Te0.875Se0.125O3 in R-3c, random-alloy phase; DFT-HSE06; calculated band gap with SOC: 2.70 eV; calculated smallest direct gap: 2.74 eV; calculated bandgap bowing coefficient b: 1.48 eV
ZrTeSe in P3m1; r2SCAN+rVV10; E_exfol: 19.5 meV Å⁻²; per-atom exfoliation energy: 85 meV atom⁻¹; vacuum potential jump across the isolated layer: 0.04 eV
Ba2InO3F in P4/nmm, V_O, 4f position, fractional coordinates 0.75, 0.25, 0.26, optimal growth conditions for forming this defect; r2SCAN with HSE06 band edges (remark: further charges may be stable); defect formation energy ΔHD,q (q = +2, EF = EV): -2.78 eV; defect formation energy ΔHD,q (q = +1, EF = EV): -0.92 eV; defect formation energy ΔHD,q (q = 0, EF = EV): 1.13 eV
BCu2GaS4 in I-4, Sm substituting for Cu, 2c lattice site at (0, 0.5, 0.25) in reduced coordinates; r2SCAN with HSE06 band edges (remark: further charges may be stable); number of unpaired spins in the +2 charge state (4f electrons not counted): 0.00; number of unpaired spins in the 0 charge state (4f electrons not counted): 0.00; number of unpaired spins in the -2 charge state (4f electrons not counted): 0.00; number of unpaired spins in the -3 charge state (4f electrons not counted): 1
chalcopyrite AgGaSe2, Ag_i, growth conditions most conducive to defect formation; r2SCAN with HSE06 band edges; defect formation energy ΔHD,q (q = +1, EF = EV): 0.34 eV; defect formation energy ΔHD,q (q = 0, EF = EV): 1.73 eV
Zn3Te2Se in Cc, Te on Zn's site, site 4a at 0.03 0.42 0.02; r2SCAN+rVV10 with HSE06 band edges; (2+/+) double donor level above the valence band: 0.18 eV; (2+/+) double donor level below the conduction band: 2.04 eV; (+/0) donor level above the valence band: 0.76 eV; (+/0) donor level below the conduction band: 1.47 eV; (0/-) acceptor level above the valence band: 1.32 eV; (0/-) acceptor level below the conduction band: 0.90 eV
IrPS in P2_13, Br_S; r2SCAN with HSE06 band edges (remark: further charges may be stable); ZPL energy for hole capture by the 0 charge state: 2.26 eV; relaxation energy for hole capture in charge state 0: 0.28 eV; average vibrational quantum for hole capture by a center of charge 0: 39 meV; lower limit of the Huang-Rhys parameter for hole capture at q = 0: 7.1; classical activation energy for non-radiative capture of a hole by the defect with charge 0: 3.54 eV; PL peak position for radiative hole capture by the 0 charge state: 1.98 eV
Zr0.625Hf0.375O2 in P2_1/c, random-alloy phase; DFT-HSE06; calculated band gap with SOC: 5.31 eV; calculated smallest direct gap: 5.37 eV; calculated bandgap bowing coefficient b: 0.34 eV
rock-salt CrN, (2 1 0) slab, CrN termination above CrN; DFT-r2SCAN; on-site magnetic moment μ of the outermost Cr atoms: 2.29 μB
thallium iodide (TlI) in Cmcm, (0 0 1) slab, TlI termination above TlI, from the bulk band edges; DFT-HSE06; electron affinity: 3.1 eV; vs expt.: TlI (Cmcm): electron affinity 3 eV (p-type)
gallium telluride (Ga7Te10) in R32, (01-12) slab, Ga termination above Ga and Te, from the bulk band edges; r2SCAN+rVV10; VBM depth below vacuum: 5.1 eV
ErSCl in Pmmn; r2SCAN+rVV10; layer-to-layer distance in the crystal: 7.42 Å; distance of closest approach between atoms of different layers: 3.69 Å
strontium zinc oxide (SrZnO2) in Pnma, Cl_O, on the 4c site with fractional coordinates (0.26, 0.25, 0.46); r2SCAN with HSE06 band edges; (+/0) donor level above the valence band: 3.82 eV; (+/0) donor level below the conduction band: 0.03 eV
barium magnesium antimonide (Ba3Mg2Sb4) in C2/m, (0 1 0) slab, Ba3Mg2Sb4 termination above Ba3Mg2Sb4; r2SCAN+rVV10; Mg surface-atom displacement along the outward normal, referenced to the slab center: -0.16 Å
Sr2ZnMoO6 in I4/m, Mo on Zn's site; r2SCAN with HSE06 band edges (remark: further charges may be stable); unpaired electron count at charge +4: 0.00; unpaired electron count at charge +3: 1; unpaired electron count at charge +1: 3
LaSc3(BO3)4 in C2/c, (10-2) surface, ending in half a plane of B4O12 over LaSc3, from the bulk band edges; DFT-HSE06; VBM depth below vacuum: 8.5 eV
calcium silver phosphide (CaAgP) in P-62m, Cr_Ca, growth conditions most conducive to defect formation; r2SCAN with HSE06 band edges; defect formation energy ΔHD,q (q = +1, EF = EV): 2.17 eV; defect formation energy ΔHD,q (q = 0, EF = EV): 1.71 eV; defect formation energy ΔHD,q (q = -1, EF = EV): 1.82 eV
9R-BaMnO3 in R-3m, (10-11) slab, BaO termination above Ba and, on the other side, Ba termination above O; r2SCAN+U; averaged surface energy E_surf: 0.87 J/m²; energy of filled surface states above the top of the valence band: 0.12 eV; bulk CBM minus lowest unoccupied surface-state energy: 0.52 eV; mean surface stress (fxx + fyy)/2 (tension positive): 0.7 N/m
monoclinic HfO2, N_O–F_i; DFT-HSE06 (remark: N_O–F_i(+2) can rearrange into a lower defect; the host may rearrange around N_O–F_i(+2); N_O–F_i can rearrange into a lower defect); total spin moment for q = +2: 0 μB
3R-MoTe2 in R3m, Fe_Mo; r2SCAN+rVV10 with HSE06 band edges; (2+/+) double donor level above the valence band: 0.14 eV; (2+/+) double donor level below the conduction band: 1.10 eV; (+/0) donor level above the valence band: 0.18 eV; (+/0) donor level below the conduction band: 1.06 eV; (0/-) acceptor level above the valence band: 0.65 eV; (0/-) acceptor level below the conduction band: 0.59 eV
delafossite CuScO2 in R-3m, interstitial H; DD-RSH-CAM; (+/0) donor level above the valence band: 1.94 eV; (+/0) donor level below the conduction band: 2.66 eV; (0/-) acceptor level above the valence band: 2.88 eV; (0/-) acceptor level below the conduction band: 1.73 eV
CuAu-I ordered InGaAs2 in P-4m2, Si on In's site next to a vacancy of Ga, an ordered alloy; DFT-HSE06 (remark: Si_In–v_Ga(0) may not be converged; Si_In–v_Ga can rearrange into a lower defect; v_Ga can rearrange into a lower defect); Eb (p-type limit, EF = Ev, energy cost of separating the pair): 0.41 eV; Eb (neutral pair from neutral constituents, energy cost of separating the pair): 1.04 eV
Li4Ta3NbO12 in R3, Nb and Ta on each other's sites, charge: 0; DFT-r2SCAN; energy required to interchange two atoms on nearby lattice sites: -0.02 eV
lithium thulium germanide (Li2Tm3Ge3) in Cmcm, (0 0 1) slab, Ge termination above Li; DFT-r2SCAN; surface formation energy: 1.4 J/m²
aluminum bismuth antimonide (Al2BiSb) in I-42d, C_Sb; r2SCAN+rVV10 with HSE06 band edges; (0/-) acceptor level above the valence band: 0.03 eV; (0/-) acceptor level below the conduction band: 1.24 eV
rutile ZnF2, F_i, growth conditions most conducive to defect formation; r2SCAN with HSE06 band edges; defect formation energy E^f for a mid-gap Fermi level: 1.05 eV
wurtzite AlN in P63mc, Ca on Al's site next to a vacancy of Al; PBE0 (remark: Ca_Al–v_Al(+1) can rearrange into a lower defect; the host may rearrange around Ca_Al–v_Al(+1); Ca_Al–v_Al can rearrange into a lower defect; v_Al can rearrange into a lower defect); Eb (Ca_Al^0 + V_Al^+ ⇌ (Ca_Al–V_Al)^+, energy cost of separating the pair): 1.83 eV
Y2Co7 intermetallic in R-3m, (10-11) slab, Co termination above Y; DFT-r2SCAN; workfunction: 3.2 eV
chalcopyrite ZnSiAs2, (1 1 0) slab, ZnSiAs2 termination above ZnSiAs2, from the bulk band edges; DFT-r2SCAN; electron affinity: 3.8 eV
BaSrMgSi2O7 in P21, Al on Si's site, site 2a at 0.46 0.2 0.88; r2SCAN with HSE06 band edges; unpaired electron count at charge +2: 1; unpaired electron count at charge +1: 0.00; unpaired electron count at charge 0: 1; unpaired electron count at charge -1: 0.00
copper magnesium vanadium oxide (CuMgVO4) in Cmcm, Mg_Cu; r2SCAN with HSE06 band edges (remark: further charges may be stable); full width at half maximum of the emission band at 300 K for hole capture at charge 0: 0.52 eV
cubic Sc2O3 in Ia-3, V_Sc–H_i; DFT-r2SCAN (remark: the host may rearrange around v_Sc–H_i(+2); the host may rearrange around v_Sc–H_i(+1)); (2+/+) double donor level above the valence band: -0.03 eV